1. a 6-atom Au cluster on bare rutile TiO2(110), lowest form found, unreacted with the surface: HSE06+D3(BJ)//r2SCAN+rVV10 (remark: the same calculation in r2SCAN+rVV10 missed its lab check; depends on the slab's thickness) per-atom dissociation energy of the supported cluster into isolated adatoms 1.51 eV, average binding energy per atom of the supported cluster, free-atom reference (positive = bound) 2.33 eV, E$_{frag}$ (4 + 2 atoms, fragments adsorbed) 0.70 eV
2. 2-atom bismuth cluster adsorbed on θ-TaN(0001) whose next N sites are all filled by NH, most stable configuration found, no reaction with the surface: r2SCAN+rVV10 (remark: this method missed its lab check; the intact adatom is only metastable; the program warned about an electronic state; the slab's magnetism may be an artefact; an idealized termination) per-atom dissociation energy of the supported cluster into isolated adatoms 0.96 eV, detachment energy of one atom to an isolated adatom 1.92 eV
3. Nb_3/MgO(100) (clean surface), most stable configuration found, no reaction with the surface: PBEsol (remark: the same calculation in r2SCAN+rVV10 missed its lab check) per-atom dissociation energy of the supported cluster into isolated adatoms 2.61 eV, detachment energy of one atom to an isolated adatom 3.25 eV, formation energy per atom relative to the bulk metal 3.36 eV
4. Fe_5/TiC(100) (clean surface), most stable configuration found, no reaction with the surface: r2SCAN+rVV10 (remark: this method missed its lab check) per-atom dissociation energy of the supported cluster into isolated adatoms 0.79 eV, detachment energy of one atom to an isolated adatom 0.76 eV, formation energy per atom relative to the bulk metal 1.05 eV, average binding energy per atom of the supported cluster, free-atom reference (positive = bound) 3.84 eV, E$_{frag}$ (3 + 2 atoms, fragments adsorbed) 1.64 eV
5. cluster of 2 Pd atoms on a MoSe$_{2}$ monolayer, most stable configuration found, no reaction with the surface: HSE06+D3(BJ)//r2SCAN+rVV10 (remark: the same calculation in r2SCAN+rVV10 missed its lab check) per-atom dissociation energy of the supported cluster into isolated adatoms 0.03 eV, detachment energy of one atom to an isolated adatom 0.05 eV, average binding energy per atom of the supported cluster, free-atom reference (positive = bound) 2.24 eV
6. Mg_5 on α-cristobalite SiO$_{2}$(101) with 4.9 F/nm², most stable configuration found, no reaction with the surface: r2SCAN+rVV10 (remark: this method missed its lab check) per-atom dissociation energy of the supported cluster into isolated adatoms 0.39 eV, detachment energy of one atom to an isolated adatom 0.43 eV, formation energy per atom relative to the bulk metal 1.30 eV, average binding energy per atom of the supported cluster, free-atom reference (positive = bound) 0.52 eV, E$_{frag}$ (3 + 2 atoms, fragments adsorbed) 1.30 eV
7. Co_2 on β-Si$_{3}$N$_{4}$(0001) bearing 6.0 Si-H and 6.0 NH groups per nm², minimum-energy geometry found, adsorbate–surface reaction allowed: PBEsol (remark: the same calculation in r2SCAN+rVV10 missed its lab check; it reacts with the surface, and a lower structure may well be missing) per-atom dissociation energy of the supported cluster into isolated adatoms 0.87 eV, formation energy per atom relative to the bulk metal 2.31 eV, average binding energy per atom of the supported cluster, free-atom reference (positive = bound) 3.51 eV
8. a 3-atom Pd cluster on W(110), with half a layer of O in threefold hollows (2×1), lowest form found, unreacted with the surface: RPBE (remark: the same calculation in r2SCAN+rVV10 missed its lab check; rests on an intact structure that is metastable against reacting with the surface) per-atom dissociation energy of the supported cluster into isolated adatoms 0.08 eV, detachment energy of one atom to an isolated adatom 0.17 eV, average binding energy per atom of the supported cluster, free-atom reference (positive = bound) 3.15 eV
9. a 3-atom Bi cluster on bare C54-TiSi2(001), lowest form found, including any reaction with the surface: RPBE (remark: the same calculation in r2SCAN+rVV10 missed its lab check; it reacts with the surface, and a lower structure may well be missing; the thin slab distorts; the surface is metastable, as it has a lower form) per-atom dissociation energy of the supported cluster into isolated adatoms -0.23 eV, average binding energy per atom of the supported cluster, free-atom reference (positive = bound) 2.77 eV
10. a 4-atom Zn cluster on bare GaAs(110), lowest form found, unreacted with the surface: PBEsol (remark: the same calculation in r2SCAN+rVV10 missed its lab check; the flat form isn't level) per-atom dissociation energy of the supported cluster into isolated adatoms 0.01 eV, formation energy per atom relative to the bulk metal 0.60 eV, average binding energy per atom of the supported cluster, free-atom reference (positive = bound) 0.98 eV, E$_{frag}$ (2 + 2 atoms, fragments adsorbed) 0.22 eV
11. a 5-atom Ti cluster on monolayer WS2, lowest form found, unreacted with the surface: rev-vdW-DF2 (remark: the same calculation in r2SCAN+rVV10 missed its lab check; the intact adatom is only metastable; rests on an intact structure that is metastable against reacting with the surface) per-atom dissociation energy of the supported cluster into isolated adatoms 1.58 eV, detachment energy of one atom to an isolated adatom 1.97 eV
12. Re_6/GaN(10$\bar{1}$0) (clean surface), most stable configuration found, no reaction with the surface: rev-vdW-DF2 (remark: the same calculation in r2SCAN+rVV10 missed its lab check; a larger cell may hold a lower, longer shape; rests on an intact structure that is metastable against reacting with the surface; the flat form isn't level) per-atom dissociation energy of the supported cluster into isolated adatoms 2.08 eV, detachment energy of one atom to an isolated adatom 3.55 eV, formation energy per atom relative to the bulk metal 2.32 eV, average binding energy per atom of the supported cluster, free-atom reference (positive = bound) 5.76 eV, E$_{frag}$ (4 + 2 atoms, fragments adsorbed) 3.83 eV, E$_{frag}$ (3 + 3 atoms, fragments adsorbed) 4.82 eV
13. Ta_3 on clean Ge(100)-p(2×2) with buckled dimers, minimum-energy geometry found, adsorbate–surface reaction allowed: r2SCAN+rVV10 (remark: this method missed its lab check; may include a change of the surface itself; an atom lies within the surface; the lowest form lies wholly beneath the top layer; it reacts with the surface, and a lower structure may well be missing) per-atom dissociation energy of the supported cluster into isolated adatoms 0.00 eV
14. iron cluster containing 4 atoms, supported on cobalt(0001), most stable configuration found, no reaction with the surface: r2SCAN+rVV10 (remark: this method missed its lab check) per-atom dissociation energy of the supported cluster into isolated adatoms 0.24 eV, detachment energy of one atom to an isolated adatom 0.33 eV, formation energy per atom relative to the bulk metal 0.56 eV, average binding energy per atom of the supported cluster, free-atom reference (positive = bound) 4.33 eV, E$_{frag}$ (2 + 2 atoms, fragments adsorbed) 0.68 eV
15. indium cluster containing 4 atoms, supported on platinum(111), most stable configuration found, no reaction with the surface: RPBE (remark: the same calculation in r2SCAN+rVV10 missed its lab check) per-atom dissociation energy of the supported cluster into isolated adatoms -0.14 eV, detachment energy of one atom to an isolated adatom -0.26 eV, average binding energy per atom of the supported cluster, free-atom reference (positive = bound) 3.12 eV, E$_{frag}$ (2 + 2 atoms, fragments adsorbed) -0.31 eV
16. W_5 cluster on the bare (0001) surface of hexagonal La$_{2}$O$_{3}$, most stable configuration found, no reaction with the surface: rev-vdW-DF2 (remark: the same calculation in r2SCAN+rVV10 missed its lab check) per-atom dissociation energy of the supported cluster into isolated adatoms 2.89 eV, detachment energy of one atom to an isolated adatom 4.02 eV, formation energy per atom relative to the bulk metal 2.96 eV, average binding energy per atom of the supported cluster, free-atom reference (positive = bound) 5.77 eV, E$_{frag}$ (3 + 2 atoms, fragments adsorbed) 4.57 eV